the niobium zirconium titanium silicide NbZr2TiSi4 in Pm, monoclinic was studied in SevenNet-0 (machine-learned potential), where its Hill shear modulus equals 61.30 GPa and its Young's modulus E in the Hill approximation equals 161.8 GPa.
Within EAM (force field), the Fe-Co-Ni compound Fe2Co3Ni3 in P4mm, tetragonal is found to have a Hill shear modulus of 60.43 GPa, a Young's modulus E in the Hill approximation of 161.1 GPa, an elastic stiffness c11 of 193.8 GPa, an elastic stiffness c12 of 143.9 GPa, an elastic stiffness c13 of 143.4 GPa and an elastic stiffness c33 of 193.1 GPa.
Within PET-OMat-S (machine-learned potential), the zinc iron selenide ZnFe2Se4 in Fd-3m, cubic (remark: not the ground state) is found to have a Hill shear modulus of 28.78 GPa, a Young's modulus E in the Hill approximation of 75.33 GPa, a Poisson's ratio (Hill) of 0.309, a polycrystalline P-wave velocity of 4.128 km/s, a transverse elastic wave velocity in the polycrystal of 2.171 km/s and a Debye temperature from elastic constants of 270.1 K.
Cu2 N1 P1 Pb1 in P4/mmm, tetragonal was studied in PET-OMat-S (machine-learned potential), where its Hill shear modulus equals 16.73 GPa, its Young's modulus E in the Hill approximation equals 47.01 GPa, its elastic stiffness c11 equals 213.2 GPa, its elastic stiffness c12 equals 107.9 GPa, its elastic stiffness c13 equals 43.26 GPa and its elastic stiffness c33 equals 70.84 GPa.